With HSE06 on r2SCAN geometries, we obtain for an H atom (of a hydroxyl; nearest O at 0.962 and 2.29 Å; its O has Zn at 1.99 Å (which has 4 O), In at 2.32 Å (6 O)) at interstitial H (charge -1; as a hydroxyl; nearest metals Zn at 2.5 Å, Ga at 2.7 Å, Ga at 2.8 Å, Zn at 2.8 Å and In at 2.9 Å) in non-crystalline InGaZnO4 formed by cooling at 3 kelvin per picosecond (remark: such values missed their lab check, which had only other elements; a learned potential made the glass; metals trap two of the electrons, and in HSE06 such forms are almost never as stable as charge +1) a ²H QCC (C_Q) of 0.313 MHz and an asymmetry parameter η of the electric field gradient tensor of 0.01.